{"compound": "FeCuAl2", "space_group": "Fm-3m", "method": "DFT (r2SCAN)", "minimum copper–aluminum bond distance d_min [Å]": 2.54, "minimum iron–aluminum bond distance d_min [Å]": 2.54}
{"compound": "Cs3Cr2I9", "space_group": "P63/mmc", "method": "r²SCAN+U+rVV10", "minimum chromium–iodine bond distance d_min [Å]": 2.69, "minimum cesium–iodine bond distance d_min [Å]": 3.96}
{"compound": "In2ZrY", "space_group": "Pmmm", "method": "DFT (r2SCAN)", "nearest-neighbour spacing d(In–In) [Å]": 3.11, "minimum zirconium–indium bond distance d_min [Å]": 3.15, "nearest-neighbour spacing d(Y–Y) [Å]": 3.27}
{"compound": "MnSrRb2Br6", "space_group": "Fm-3m", "method": "r²SCAN+U+rVV10", "minimum manganese–bromine bond distance d_min [Å]": 2.66, "minimum strontium–bromine bond distance d_min [Å]": 2.94, "minimum rubidium–bromine bond distance d_min [Å]": 3.96}
{"compound": "UOsB4", "space_group": "Cmmm", "method": "DFT (r2SCAN)", "nearest-neighbour spacing d(B–B) [Å]": 1.74, "minimum osmium–boron bond distance d_min [Å]": 2.25, "minimum uranium–boron bond distance d_min [Å]": 2.64}
{"compound": "Cu3Ra2O4Br2", "space_group": "I4/mmm", "method": "r²SCAN+U", "minimum copper–oxygen bond distance d_min [Å]": 1.93, "minimum radium–oxygen bond distance d_min [Å]": 2.85, "minimum radium–bromine bond distance d_min [Å]": 3.37}
{"compound": "Tb3NdS6", "space_group": "P21/m", "method": "DFT (r2SCAN)", "minimum terbium–sulfur bond distance d_min [Å]": 2.67, "minimum neodymium–sulfur bond distance d_min [Å]": 2.90}
{"compound": "ZnIrNi", "space_group": "C2/m", "method": "DFT (r2SCAN)", "minimum nickel–iridium bond distance d_min [Å]": 2.57, "minimum nickel–zinc bond distance d_min [Å]": 2.57}
{"compound": "La2ZnSn", "space_group": "P21/m", "method": "DFT (r2SCAN)", "minimum zinc–tin bond distance d_min [Å]": 2.80, "minimum lanthanum–zinc bond distance d_min [Å]": 3.22}
{"compound": "GaHI4", "space_group": "P-1", "method": "r²SCAN+rVV10", "minimum hydrogen–iodine bond distance d_min [Å]": 1.84, "minimum gallium–iodine bond distance d_min [Å]": 2.50}
{"compound": "AuSc5Se4", "space_group": "I4/m", "method": "DFT (r2SCAN)", "minimum gold–scandium bond distance d_min [Å]": 2.70, "minimum scandium–selenium bond distance d_min [Å]": 2.73}
{"compound": "Ba2GaSn", "space_group": "P21/m", "method": "DFT (r2SCAN)", "minimum gallium–tin bond distance d_min [Å]": 2.86, "minimum barium–gallium bond distance d_min [Å]": 3.53}
{"compound": "ReAg3Cl2F6", "space_group": "C2/m", "method": "DFT (r2SCAN)", "minimum rhenium–fluorine bond distance d_min [Å]": 1.90, "minimum silver–chlorine bond distance d_min [Å]": 2.48}
{"compound": "double hexagonal close-packed Y", "method": "DFT (r2SCAN)", "nearest-neighbour spacing d(Y–Y) [Å]": 3.62}
{"compound": "CoAuSb6", "space_group": "C2/m", "method": "r²SCAN+rVV10", "minimum cobalt–antimony bond distance d_min [Å]": 2.52, "minimum gold–antimony bond distance d_min [Å]": 2.72}
{"compound": "GaCo8Hf3", "space_group": "R3m", "method": "DFT (r2SCAN)", "nearest-neighbour spacing d(Co–Co) [Å]": 2.40, "minimum cobalt–gallium bond distance d_min [Å]": 2.75, "minimum hafnium–cobalt bond distance d_min [Å]": 2.75}
{"compound": "ScCuOS", "space_group": "P2221", "method": "DFT (r2SCAN)", "minimum scandium–oxygen bond distance d_min [Å]": 2.10, "minimum copper–sulfur bond distance d_min [Å]": 2.12}
{"compound": "ZnPd4", "space_group": "Fdd2", "method": "DFT (r2SCAN)", "minimum palladium–zinc bond distance d_min [Å]": 2.59}
{"compound": "ThCu2Cs2Se4", "space_group": "C2/m", "method": "r²SCAN+rVV10", "minimum copper–selenium bond distance d_min [Å]": 2.46, "minimum thorium–selenium bond distance d_min [Å]": 2.89, "minimum cesium–selenium bond distance d_min [Å]": 3.52}
{"compound": "BaCa2LaCu", "space_group": "P4/mmm", "method": "DFT (r2SCAN)", "minimum lanthanum–copper bond distance d_min [Å]": 2.81, "minimum calcium–copper bond distance d_min [Å]": 2.97, "minimum barium–calcium bond distance d_min [Å]": 4.09}
{"compound": "C5H4BF3N2O3", "space_group": "Pca21", "method": "r²SCAN+rVV10", "minimum carbon–hydrogen bond distance d_min [Å]": 1.08, "minimum oxygen–nitrogen bond distance d_min [Å]": 1.22, "minimum carbon–nitrogen bond distance d_min [Å]": 1.35, "minimum boron–fluorine bond distance d_min [Å]": 1.38, "nearest-neighbour spacing d(C–C) [Å]": 1.38}
{"compound": "Ta3Nb4In", "space_group": "P4/mmm", "method": "DFT (r2SCAN)", "minimum tantalum–niobium bond distance d_min [Å]": 2.84, "minimum niobium–indium bond distance d_min [Å]": 2.92}
{"compound": "MgMnV(PO4)2F2", "space_group": "P1", "method": "r²SCAN+U", "minimum phosphorus–oxygen bond distance d_min [Å]": 1.51, "minimum vanadium–fluorine bond distance d_min [Å]": 1.85, "minimum manganese–oxygen bond distance d_min [Å]": 1.88, "minimum magnesium–fluorine bond distance d_min [Å]": 1.91}
{"compound": "AuPd2Ni3Se8", "space_group": "R3m", "method": "DFT (r2SCAN)", "minimum nickel–selenium bond distance d_min [Å]": 2.42, "minimum palladium–selenium bond distance d_min [Å]": 2.47, "minimum gold–selenium bond distance d_min [Å]": 2.49}